DFT results

formula & symmetry & system & method & result \\
\hline
ZrSiTe & P4/nmm & -2% uniaxial strain along [110] & PET-OMAD-S+D3(BJ) (machine-learned potential) & energy relative to the unstrained cell 4.417 meV/atom; uniaxial stress, positive in tension -3.503 GPa \\
CaMnAsBi & No. 139 & +4.5% equibiaxial strain in (001), other strain components zero & MACE-MPA-0 (machine-learned potential) & energy relative to the unstrained cell 28.78 meV/atom; mean in-plane stress, positive in tension 3.635 GPa \\
TiGeSi & No. 43 & +1.6% equibiaxial strain in (001), other strain components zero & PET-OMat-S (machine-learned potential) & energy relative to the unstrained cell 8.328 meV/atom; mean in-plane stress, positive in tension 5.264 GPa \\
CoCu & P3m1 & +1.5% biaxial strain in the (0001) plane & MACE-MPA-0 (machine-learned potential) & energy relative to the unstrained cell 5.589 meV/atom; mean in-plane stress, positive in tension 5.035 GPa \\
MoReS$_{4}$ & - & two-dimensional crystal, uniaxial strain ε$_{xx}$ = -0.5%, x ∥ shortest lattice vector & MACE-MPA-0 (machine-learned potential) & energy relative to the unstrained cell 0.239 meV/atom; uniaxial stress, positive in tension -0.511 N/m \\
Na$_{4}$BrCl$_{3}$ & No. 221 & biaxial ε$_{∥}$ = +1.5%, (001) plane & DFT-PBE & energy relative to the unstrained cell 1.113 meV/atom; mean in-plane stress, positive in tension 0.689 GPa \\
WS2 & - & sheet, +4.5% uniaxial strain along a shortest lattice vector & Stillinger-Weber (force field) & energy relative to the unstrained cell 20.42 meV/atom; uniaxial stress, positive in tension 4.988 N/m \\
Mg$_{3}$ZnTe$_{4}$ & No. 215 & biaxial ε$_{∥}$ = +2%, (111) plane & PET-OMat-S+D3(BJ) (machine-learned potential) & energy relative to the unstrained cell 5.396 meV/atom; mean in-plane stress, positive in tension 1.332 GPa \\